| Compound | Symmetry | Case | Method | Remark | Work function [eV] |
|---|---|---|---|---|---|
| monoclinic Li2Ta3N5 | C2/m | (100) surface, 9.7 Å thick layer | DFT-PBEsol | - | 3.23 |
| rhombohedral Ti2Mo5 | R-3m | (0001) surface, 6.4 Å thick layer | DFT-PBEsol | - | 3.85 |
| tetragonal NbPd3Zn2 | P4/mmm | (110) surface, 4.0 Å thick layer | r2SCAN+rVV10 | - | 4.50 |
| C14 CeOs2 | P63/mmc | (10-10) surface, 9.2 Å film | DFT-r2SCAN | - | 3.02 |
| tetragonal V3Mo2Rh | P4/mmm | (110) surface, 8.6 Å thick layer | DFT (LDA) | - | 4.53 |
| NiCu2Al2 | - | (0001) slab, thickness t ≈ 10 Å (ordered-cell indices), Mg substitution at the outermost Al sites | DFT-PBEsol | - | 4.16 |
| Zr2AgAl2 | P4/mbm | (100) surface, 6.6 Å film | HISS | - | 3.78 |
| tetragonal LaAg2Al2 | P4/nmm | (100) surface, 13.2 Å thick layer | r2SCAN+D3(BJ)-ATM | - | 3.80 |
| tetragonal Sc2FeIn | P4/mmm | (110) surface, 9.0 Å thick layer | DFT (LDA) | doubtful | 4.17 |
| monoclinic Ta5Pt | C2/m | (100) surface, 4.8 Å thick layer | DFT-PBEsol | - | 3.74 |
| rhombohedral Ti2PS2 | R-3m | two-dimensional (2D) nanosheet, 3 layers thick | HSE06+D3(BJ) | doubtful | 5.62 |
| TiNiSi2 | - | (100) slab, thickness t ≈ 11 Å (ordered-cell indices), Ta substitution at the outermost Ti sites | DFT-HSE06 | - | 4.61 |
| orthorhombic UReB4 | Cmmm | (010) surface, 9.3 Å thick layer | LDA+SOC | - | 3.53 |
| tetragonal Sc2Ge | P4/nmm | (001) surface, 22.3 Å thick layer | vdW-DF3-opt2 | - | 3.37 |
| tetragonal V3Ag2 | I4/mmm | (110) surface, 4.2 Å thick layer | BEEF-vdW | - | 4.51 |
| rhombohedral Ti3AgTe6 | R-3 | (11-20) surface, 9.8 Å thick layer | DFT-r2SCAN | - | 5.04 |
| ScPd4Ga2Al | R-3m | (10-10) surface, 3.8 Å film | rev-vdW-DF2 | - | 4.06 |
| orthorhombic Y3AlSe2 | Immm | (001) surface, 19.0 Å thick layer | DFT-PBEsol | - | 2.87 |
| trigonal FeCoNi2 | P-3m1 | (10-10) surface, 4.3 Å thick layer | DFT-HSE06 | - | 4.51 |
| BaPd2SnSb | P21/m | (010) surface, 4.7 Å film | HISS | - | 3.76 |
| CaNi2Ga2 | - | (100) slab, ≈8 Å thick, Ca → Li substitution at the outermost Ca sites | DFT-HSE06 | - | 4.11 |
| monoclinic Au2Ag3Zn6 | C2/m | (100) surface, 12.5 Å thick layer | DFT-PBEsol | doubtful | 4.48 |
| trigonal MgAu2AgAl2 | P-3m1 | (11-20) surface, 9.0 Å thick layer | DFT-r2SCAN | - | 4.59 |
| hexagonal ScPt3Al2 | P63/mmc | (10-10) surface, 7.4 Å thick layer | DFT (LDA) | - | 4.50 |
| tetragonal PdAuAgIn | I-4m2 | (100) surface, 10.4 Å thick layer | DFT-HSE06 | - | 4.32 |
| monoclinic In6GaBi2 | C2/m | (100) surface, 9.2 Å thick layer | DFT (LDA) | - | 4.19 |
| Nb4SiBi2 | - | (100) slab, thickness t ≈ 10 Å (ordered-cell indices), Ti substitution at the outermost Nb sites | HSE03 | - | 4.31 |
| orthorhombic Rb2PdPtO4 | Amm2 | (010) surface, 7.3 Å thick layer | DFT-PBEsol | - | 3.71 |
| orthorhombic ZrPdIn2 | Cmcm | (110) surface, 8.1 Å thick layer | DFT-PBEsol | - | 3.52 |
| hexagonal Mg3La3Au2In | P-62m | (10-10) surface, 13.1 Å thick layer | DFT-HSE06 | - | 2.84 |
| hexagonal FeB2 | P63/mmc | (10-10) surface, 9.6 Å thick layer | rev-vdW-DF2 | - | 4.87 |
| monoclinic Pt2GaSi | P21/m | (001) surface, 18.7 Å thick layer | DFT-r2SCAN | - | 4.19 |